Computed values

amorphous In-Ga-Zn-O (In:Ga:Zn = 1:3:6), O atom (bonded to 1 In, 1 Ga and 2 Zn; 3.99 Å from the defect) at interstitial H (charge -1; as a hydroxyl; nearest metals Zn at 2.5 Å, Ga at 2.5 Å, In at 2.6 Å, Zn at 2.6 Å and Zn at 2.9 Å); r2SCAN (remark: not checked against measurements; a learned potential made the glass; metals trap two of the electrons, and in HSE06 such forms are almost never as stable as charge +1; includes a lasting rearrangement of the glass; without the cell's charged background, about 0.2 eV higher per unit of positive charge; with the core hole its sign may differ); initial-state contribution to the O 1s binding energy shift from the average over O atoms in the defect-free film 0.70 eV; ΔEB(O 1s, initial state) with respect to the same site in the defect-free cell 0.04 eV
amorphous In-Ga-Zn-O (In:Ga:Zn = 1:1:2), O atom (bonded to 1 In and 3 Zn; 3.62 Å from the defect) at an O vacancy (charge +2; the missing O was bonded to 2 In and 1 Ga; nearest metals In at 2.2 Å, Ga at 2.5 Å, In at 2.5 Å, Zn at 3.4 Å and In at 3.9 Å); r2SCAN (remark: not checked against measurements; a learned potential made the glass; includes a lasting rearrangement of the glass; without the cell's charged background, about 0.2 eV higher per unit of positive charge; with the core hole its sign may differ); initial-state contribution to the O 1s binding energy shift from the average over O atoms in the defect-free film 0.23 eV; ΔEB(O 1s, initial state) with respect to the same site in the defect-free cell -0.12 eV
InGaZnO4 (amorphous, low density, 5.53 g/cm³), O atom (bonded to 3 In and 1 Zn; 2.76 Å from the defect) at an O vacancy (charge 0; the missing O was bonded to 3 In; nearest metals In at 1.8 Å, In at 2.3 Å, In at 2.3 Å, Ga at 3.6 Å and Zn at 3.6 Å); r2SCAN (remark: not checked against measurements; a learned potential made the glass; with the core hole its sign may differ); initial-state contribution to the O 1s binding energy shift from the average over O atoms in the defect-free film -0.06 eV; ΔEB(O 1s, initial state) with respect to the same site in the defect-free cell 0.52 eV
amorphous gallium-zinc oxide (1:5 Ga:Zn), O atom (bonded to 4 Zn; 3.38 Å from the defect) at an O vacancy (charge 0; the missing O was bonded to 4 Zn; nearest metals Zn at 1.6 Å, Zn at 1.7 Å, Zn at 1.7 Å, Zn at 1.9 Å and Zn at 3.7 Å); r2SCAN (remark: not checked against measurements; a learned potential made the glass; with the core hole its sign may differ); initial-state contribution to the O 1s binding energy shift from the average over O atoms in the defect-free film 0.41 eV; ΔEB(O 1s, initial state) with respect to the same site in the defect-free cell 0.00 eV
amorphous In-Ga-Zn oxide (In:Ga:Zn = 10:1:1), O atom (bonded to 3 In; 2.99 Å from the defect) at interstitial H (charge -1; as a hydroxyl; nearest metals In at 2.6 Å, In at 2.6 Å, In at 2.8 Å, In at 2.9 Å and In at 3.0 Å); r2SCAN (remark: not checked against measurements; a learned potential made the glass; it may ionize in a larger cell; metals trap two of the electrons, and in HSE06 such forms are almost never as stable as charge +1; includes a lasting rearrangement of the glass; without the cell's charged background, about 0.2 eV higher per unit of positive charge; with the core hole its sign may differ); initial-state contribution to the O 1s binding energy shift from the average over O atoms in the defect-free film -0.54 eV; ΔEB(O 1s, initial state) with respect to the same site in the defect-free cell -0.31 eV
amorphous indium-gallium oxide (1:5 In:Ga), O atom (bonded to 2 In and 1 Ga; 2.82 Å from the defect) at interstitial H (charge -1; as H on metal; nearest metals Ga at 1.7 Å, In at 2.3 Å, Ga at 2.5 Å, In at 2.8 Å and In at 3.1 Å); r2SCAN (remark: not checked against measurements; a learned potential made the glass; usually not the lowest form at this charge; without the cell's charged background, about 0.2 eV higher per unit of positive charge; with the core hole its sign may differ); initial-state contribution to the O 1s binding energy shift from the average over O atoms in the defect-free film -0.29 eV; ΔEB(O 1s, initial state) with respect to the same site in the defect-free cell 0.04 eV
amorphous indium-gallium oxide (3:1 In:Ga), O atom (bonded to 1 In and 2 Ga; 3.50 Å from the defect) at interstitial H (charge -1; as a hydroxyl; nearest metals In at 2.4 Å, In at 2.5 Å, In at 2.6 Å, Ga at 2.9 Å and In at 2.9 Å); r2SCAN (remark: not checked against measurements; a learned potential made the glass; it may ionize in a larger cell; metals trap two of the electrons, and in HSE06 such forms are almost never as stable as charge +1; without the cell's charged background, about 0.2 eV higher per unit of positive charge; with the core hole its sign may differ); initial-state contribution to the O 1s binding energy shift from the average over O atoms in the defect-free film -0.40 eV; ΔEB(O 1s, initial state) with respect to the same site in the defect-free cell -0.12 eV
amorphous In-Ga-Zn-O (In:Ga:Zn = 3:1:2), O atom (bonded to 2 In and 1 Zn; to 2 In and 2 Zn without the defect; 2.21 Å from the defect) at interstitial H (charge +1; as a hydroxyl; nearest metals Zn at 2.3 Å, Zn at 2.5 Å, Zn at 2.5 Å, In at 2.6 Å and In at 2.7 Å); r2SCAN (remark: not checked against measurements; a learned potential made the glass; without the cell's charged background, about 0.2 eV higher per unit of positive charge; with the core hole its sign may differ); initial-state contribution to the O 1s binding energy shift from the average over O atoms in the defect-free film 0.01 eV; ΔEB(O 1s, initial state) with respect to the same site in the defect-free cell -0.45 eV
amorphous In-Ga-Zn-O (In:Ga:Zn = 4:2:3), O atom (neighbours Ga at 1.82 Å (which has 4 O), In at 2.06 Å (5 O), Zn at 2.11 Å (5 O)), defect-free quenched configuration #6; r2SCAN (remark: not checked against measurements; a learned potential made the glass); initial-state contribution to the O 1s binding energy shift from the average over O atoms in the defect-free film -0.46 eV
amorphous In-Ga-Zn-O (In:Ga:Zn = 2:1:1), O atom (bonded to 2 In and 1 Ga; 3.15 Å from the defect) at an O vacancy holding one H (charge -1; as H on metal; the missing O was bonded to 3 In and 1 Zn; nearest metals Zn at 1.9 Å, In at 2.2 Å, In at 2.2 Å, In at 2.8 Å and Zn at 3.5 Å); r2SCAN (remark: not checked against measurements; a learned potential made the glass; it may ionize in a larger cell; metals trap two of the electrons, and in HSE06 such forms are almost never as stable as charge +1; without the cell's charged background, about 0.2 eV higher per unit of positive charge; with the core hole its sign may differ); initial-state contribution to the O 1s binding energy shift from the average over O atoms in the defect-free film -0.16 eV; ΔEB(O 1s, initial state) with respect to the same site in the defect-free cell 0.04 eV
amorphous gallium-zinc oxide (1:1 Ga:Zn), O atom (bonded to 3 Ga and 1 Zn; to 2 Ga and 1 Zn without the defect; 3.52 Å from the defect) at interstitial H (charge -1; as a hydroxyl; nearest metals Ga at 2.4 Å, Zn at 2.4 Å, Ga at 2.7 Å, Ga at 2.8 Å and Ga at 2.8 Å); r2SCAN (remark: not checked against measurements; a learned potential made the glass; metals trap two of the electrons, and in HSE06 such forms are almost never as stable as charge +1; includes a lasting rearrangement of the glass; without the cell's charged background, about 0.2 eV higher per unit of positive charge; with the core hole its sign may differ); initial-state contribution to the O 1s binding energy shift from the average over O atoms in the defect-free film -0.49 eV; ΔEB(O 1s, initial state) with respect to the same site in the defect-free cell -0.44 eV
amorphous indium-gallium oxide (1:1 In:Ga), O atom (bonded to 3 In and 1 Ga; 3.84 Å from the defect) at interstitial H (charge -1; as a hydroxyl; nearest metals Ga at 2.4 Å, Ga at 2.5 Å, In at 2.7 Å, In at 2.7 Å and Ga at 2.7 Å); r2SCAN (remark: not checked against measurements; a learned potential made the glass; metals trap two of the electrons, and in HSE06 such forms are almost never as stable as charge +1; includes a lasting rearrangement of the glass; without the cell's charged background, about 0.2 eV higher per unit of positive charge; with the core hole its sign may differ); initial-state contribution to the O 1s binding energy shift from the average over O atoms in the defect-free film 0.06 eV; ΔEB(O 1s, initial state) with respect to the same site in the defect-free cell 0.08 eV